HSE06 hybrid DFT run on α-quartz SiO2 [P3221], Sn on Si's site next to interstitial O, charge +2, spin 1, about C1 symmetry, nucleus: O with 2 Si at 1.57 to 1.65 Å, 3.43 Å from the atom with the most spin finished: N_p↑ − N_p↓ in the atom's PAW sphere = 0.014 electrons
HSE06 hybrid DFT run on monoclinic HfO2, hafnium-site gold (Au_Hf), charge -2, spin 1/2, about C1 symmetry, nucleus: O with 2 Hf at 1.99 to 2.06 Å and 1 Au at 2.08 Å, 2.08 Å from the atom with the most spin finished: N_p↑ − N_p↓ in the atom's PAW sphere = 0.092 electrons
HSE06 hybrid DFT run on monoclinic InGaZnO4 [#10], oxygen self-interstitial adjacent to a hydrogen interstitial defect (O_i–H_i), Ga and Zn ordered in rows, charge 0, spin 1/2, about C1 symmetry, nucleus: O with 1 H at 0.97 Å, 1 Ga at 1.86 Å and 2 Zn at 1.97 to 2.20 Å, part of the defect, 2.23 Å from the atom with the most spin (remark: this charge is never the stable one) finished: N_p↑ − N_p↓ in the atom's PAW sphere = 0.115 electrons
HSE06 hybrid DFT run on α-Al2O3, missing oxygen atom (v_O), charge -1, spin 1/2, about C1 symmetry, nucleus: O with 4 Al at 1.84 to 1.95 Å, 3.15 Å from the atom with the most spin (remark: this charge is never the stable one) finished: N_p↑ − N_p↓ in the atom's PAW sphere = 0.009 electrons